Zn<sub>2</sub>Cu<sub>5</sub>Ge (space group I4/mmm) / linear response in r2SCAN / r2SCAN electron-phonon coupling strength 0.31
Mg<sub>6</sub>Se<sub>5</sub>S (space group C2/m) / AMSET without the carriers' screening of phonons (r2SCAN's bands fitted to HSE06's, with spin-orbit coupling) / fraction of electron scattering due to polar phonons in the pure crystal at 900 K 99 % / thermoelectric power factor (PF) anisotropy ratio, best/worst axis, with electron doping optimised for the best axis (AMSET, T = 900 K) 1.1 / AMSET power factor at 900 K and optimal electron doping along the most favourable axis 10.3 μW/(cm K²) / electron conductivity σ<sub>n</sub> at 900 K (10¹⁹ electrons/cm³, AMSET) 24 S/cm / electron mobility at n = 10¹⁹ cm⁻³ and 900 K (AMSET) 15 cm² V⁻¹ s⁻¹
AlScGe (space group Cmcm) / phonons alone in r2SCAN, at 300 K / electron λ<sub>mfp</sub> (300 K, r2SCAN, any SOC correction applied) 11.1 nm / phonon contribution to the electrical resistivity at 300 K 20.63 uOhm cm
nickel(II) selenate (NiSeO<sub>4</sub>) (space group Cmcm) / Boltzmann equation in r2SCAN+U / off-diagonal share of the phonon thermal conductivity at 300 K in an r2SCAN+U BTE calculation 2.26 % / mean relative phonon linewidth at 300 K (BTE, r2SCAN+U) 1.64 %
geikielite (magnesium titanium trioxide) / Boltzmann equation in r2SCAN+rVV10 / off-diagonal share of the lattice thermal conductivity at 300 K from r2SCAN Boltzmann transport 4.20 % / ratio of κ<sub>L</sub> in the most conductive direction to that in the least conductive at 300 K (Boltzmann transport, r²SCAN) 1.09 / worst-direction phonon thermal conductivity k<sub>ph</sub> at 300 K (Boltzmann transport, r2SCAN) 12.32 W/mK / mean fractional phonon linewidth at T = 300 K from r²SCAN Boltzmann transport calculations 1.64 % / mean κ<sub>lat</sub> at T = 300 K obtained by solving the phonon Boltzmann equation with r2SCAN force constants 13.02 W/mK / direction-averaged lattice thermal conductivity κ<sub>L</sub> for 20 nm grains at 300 K from dispersion-corrected r2SCAN 5.07 W/mK; vs experiment: thermal conductivity 6.7 W/(m K) (ceramic, 298 K, 1.7% porosity)
platinum manganese (MnPt) (space group P4/mmm) / r2SCAN / bulk modulus 182 GPa
MgGeAs2 (space group I-42d) / PBEsol (remark: with PBEsol standing in) / mean ²⁵Mg NMR shielding constant 457.9 ppm
alpha-GeSe (space group Pnma) / HSE06 with spin-orbit coupling / offset of the lowest direct bandgap above the fundamental bandgap (HSE06 hybrid functional with spin–orbit interaction) 0.00 eV / HSE06 band gap reduction due to spin-orbit coupling 0.03 eV
tin(IV) oxide (SnO<sub>2</sub>) (space group P-3m1) / r2SCAN+rVV10 / magnetic moment 0.0 μ_B/atom
GaAs<sub>3</sub>O<sub>6</sub> (space group Cmc2<sub>1</sub>) / r2SCANh / magnetic moment 0.0 μ_B/atom
FeTiSbO6 (space group P42nm) / r2SCAN+U+rVV10 / maximum magnetic moment on an individual atom 4.03 Bohr magnetons / μ<sub>0M</sub> 0.00 T / E(lowest non-FM order) − E(FM) -10 meV per magnetic atom
Ti<sub>7</sub>Al<sub>2</sub>O<sub>15</sub> (space group C2/m), double counting: fixed, bands: r2scan, kelvin: 600 / r2SCAN+DMFT at 600 K with a fixed double counting / resistivity change with the assumed scattering rate scaled by 0.1 65 %